Simulation summary

According to HSE06 on r²SCAN geometries, a Zn atom (bonded to 3 O; to 4 O without the defect; 1.74 Å from the defect) at an O vacancy (charge 0; the missing O was bonded to 2 In and 1 Zn; nearest metals Zn at 1.7 Å, In at 1.8 Å, In at 2.3 Å, Ga at 3.2 Å and Ga at 3.2 Å) in amorphous InGaZnO4 (cooled at 270 K/ps) (remark: such values missed their lab check; a learned potential made the glass) has a C_Q (e²qQ/h) of ⁶⁷Zn of 12.9 MHz.